First-principles data

Compound  Symmetry  System  Method  Result
CdMnSe2  Cm  -1.6% biaxial strain in the (001) plane  r²SCAN  maximum local spin moment 4.370 Bohr magnetons; elastic strain energy 3.666 meV per atom; direction-averaged in-plane stress σip (positive for tension) -1.357 GPa
MnZn12  Im-3  -  r²SCAN  density ρ 7.185 g/cm³; average distance from each atom to its closest neighbor 2.643 Å; lattice parameter a 7.294 Å; average distance from the Zn site to its 11 nearest neighbors 2.725 Å
tetragonal Ca1 Co1 P2 Rh1  No. 119  under biaxial strain of +1.5% in the (100) plane, other dimensions fixed  PBEsol+DMFT  largest lasting magnetic moment of any d shell in the paramagnetic regime 0.428 Bohr magnetons; maximum short-time (τ = 0) d-shell moment 1.422 Bohr magnetons; quasiparticle mass enhancement 1/Z 1.550
cubic Fe1 La3 Mg1  No. 221  -  GGA-PBEsol  formation energy -0.01 eV per atom